Simulation summary

Crystal  Symmetry  Method  Heat of formation [eV/atom]
GaV2O5  C2/c  r²SCAN+U  -2.29
Sc4Mg3Ag3  P4mm  r²SCAN  -0.17
Sr$_{5}$C$_{2}$Te  Cmmm  r²SCAN  -0.11
Fe2Co3Sb  P-3m1  r²SCAN  -0.04
InSi$_{2}$Sb  I$\bar{4}$2d  r²SCAN+rVV10  0.22
LaNbO  P2$_{1}$/m  r²SCAN  -1.95
InMoO$_{3}$  P2$_{1}$/c  r²SCAN  -1.80
Hf2W3Tc2Zn  P4/mmm  r²SCAN  -0.22
Ti$_{3}$Mn$_{3}$FePd$_{9}$  P$\bar{3}$m1  r²SCAN  -0.43
tetragonal spinel Cu$_{2}$GeO$_{4}$  -  r²SCAN+U+rVV10  -1.27
GaSbO$_{3}$  R$\bar{3}$  r²SCAN+rVV10  -1.77
YCoAl$_{4}$  Pmma  r²SCAN  -0.51